Computed values

Within HSE06@PBE, BaZrO2I2 (P4mm) (on the lattice of SrZrO2I2) is found to have a calculated energy band gap of 2.09 eV. hexagonal ordered InSe0.5S0.5 (P-6m2, No. 187) (under biaxial strain of -2% in the (0001) plane) was studied in r2SCAN+rVV10, where its direction-averaged hole mass mh (harmonic mean) equals 0.333 m₀, its strain energy Es equals 6.682 meV per atom and its mean in-plane normal stress in the tension-positive convention equals -1.966 GPa. rhombohedral Zn3HgCdS5 (R3m, No. 160) (under biaxial strain of -0.8% in the (0001) plane) was studied in PET-OMat-S (machine-learned potential), where its V/N equals 22.4 A^3/atom. Within AM05, trigonal In2Au (P-3m1, No. 164) is found to have an E_form of -0.11 eV/atom. As measured, In2Au (Fm-3m) has a formation enthalpy of -0.26 eV/atom (298.15 K). cubic BiTaCs2S6 (Fm-3m, No. 225) was studied in GGA-PBE, where its D_calc equals 4.901 g/cm^3, its mean nearest-neighbour (NN) spacing equals 2.727 Å, its lattice constant a equals 10.47 Å and its average distance from the Bi site to its 6 nearest neighbors equals 2.801 Å. trigonal ZrHf3S4Se4 (P3m1, No. 156) (under biaxial strain of +2.4% in the (0001) plane, other dimensions fixed) was studied in GGA-PBE, where its CBM effective mass equals 0.63 m₀. cubic ordered CsI0.5Br0.5 (Fm-3m, No. 225) (under biaxial strain of +1.6% in the (001) plane) was studied in LAK, where its lowest zone-center optical phonon frequency (negative if imaginary) equals 54.09 cm-1. tetragonal CuLa2S4 (I4/mmm, No. 139) was studied in SevenNet-0 (machine-learned potential), where its arithmetic mean of the Voigt and Reuss shear moduli equals 26.33 GPa, its Young's modulus E in the Hill approximation equals 71.76 GPa, its C11 equals 153.9 GPa, its C12 equals 49.81 GPa, its C13 equals 58.41 GPa and its C33 equals 142.6 GPa.